Calculated properties

Compound	Symmetry	System	Functional	Average DOS within approximately ±0.4 eV of the Fermi level [states/eV per atom]
YPdAl5	P4/mmm	Zn substituting for Pd, 1 in 4	r2SCAN+SOC	0.292